* hexagonal perovskite CuCsCl$_{3}$ (P6$_{1}$22): DFT (r2SCAN) largest site-resolved magnetic moment 0.58 μ_B, μ_0M_s 0.00 T, energy change from FM to the most stable non-FM ordering -2 meV per magnetic atom [measured: ordered moment = 0.58 μB (hexagonal, for Cu, 4.2 K)]
* Cs3Cr2Br2Cl7 (Cm): r2SCAN+U (remark: the magnetic order is undecided) largest site-resolved magnetic moment 2.71 μ_B, μ_0M_s 0.00 T, energy change from FM to the most stable non-FM ordering 0.0 meV per magnetic atom
* FeAgOF$_{2}$ (Imma): DFT (r2SCAN) largest site-resolved magnetic moment 3.74 μ_B, μ_0M_s 0.00 T, energy change from FM to the most stable non-FM ordering -259 meV per magnetic atom
* Fe$_{3}$Mg$_{3}$O$_{8}$ (Imm2): r2SCAN+U largest site-resolved magnetic moment 3.79 μ_B, μ_0M_s 0.32 T, absolute DOS spin polarization at E$_{F}$ 100 %, energy change from FM to the most stable non-FM ordering -113 meV per magnetic atom
* U5IrSb3 (P63/mcm): DFT-PBE largest site-resolved magnetic moment 2.46 μ_B, μ_0M_s 0.72 T, absolute DOS spin polarization at E$_{F}$ 65 %, energy change from FM to the most stable non-FM ordering 32 meV per magnetic atom
* AlMgEuO$_{4}$ (R3m): DFT (r2SCAN) (remark: the magnetic order is undecided) largest site-resolved magnetic moment 5.93 μ_B, μ_0M_s 0.82 T, energy change from FM to the most stable non-FM ordering 0.0 meV per magnetic atom
* NdNi2O4 (I41/a): DFT-PBE (remark: 4f moments left out) largest site-resolved magnetic moment 0.41 μ_B, μ_0M_s 0.14 T, absolute DOS spin polarization at E$_{F}$ 100 %, energy change from FM to the most stable non-FM ordering 13 meV per magnetic atom
* CoK$_{2}$CsF$_{6}$ (P-1): r2SCAN+U (remark: the magnetic order is undecided) largest site-resolved magnetic moment 3.16 μ_B, μ_0M_s 0.00 T, energy change from FM to the most stable non-FM ordering 0.0 meV per magnetic atom
* Mn2TiS6 (P-3m1): r2SCAN+rVV10 (remark: the magnetic order is undecided) largest site-resolved magnetic moment 3.02 μ_B, μ_0M_s 0.42 T, energy change from FM to the most stable non-FM ordering 0.0 meV per magnetic atom
* Be$_{8}$Ni$_{5}$Mn$_{3}$ (I4/mmm): r2SCAN+rVV10 largest site-resolved magnetic moment 2.94 μ_B, μ_0M_s 0.59 T, absolute DOS spin polarization at E$_{F}$ 38 %, energy change from FM to the most stable non-FM ordering 9 meV per magnetic atom
* NaVWCl6 (P312): r2SCAN+U largest site-resolved magnetic moment 2.49 μ_B, μ_0M_s 0.00 T, energy change from FM to the most stable non-FM ordering -10 meV per magnetic atom
* CuLa$_{2}$TlO$_{6}$ (P2$_{1}$/c): DFT (r2SCAN) largest site-resolved magnetic moment 0.95 μ_B, μ_0M_s 0.00 T, energy change from FM to the most stable non-FM ordering -39 meV per magnetic atom